crystal & system & theory & remark & initial-state part of the Zr 3d5/2 shift (relative to Zr bonded to 4 N in gaseous Zr(NEtMe)4) [eV] \\
\hline
hydroxylated (0001) surface of hexagonal La$_{2}$O$_{3}$ with 10.0 OH groups per nm² & Zr atom (in C6H16N2Zr; bonded to 2 N, and to 3 O of the surface) of the adsorbed product of the step O-H* + O-Zr(NEtMe)3* → (O)2Zr(NEtMe)2* + HNEtMe (earlier: Zr(NEtMe)4 binds at O-H and loses NEtMe as HNEtMe), adsorbed at a surface density of 0.83 × 10¹⁴ per cm² & r2SCAN ΔSCF on r2SCAN+rVV10 geometries & not checked against measurements; one of several forms of this termination; the surface is metastable, as it has a lower form; the product may have lower forms; less sure for a transition metal in a compound & -0.88 \\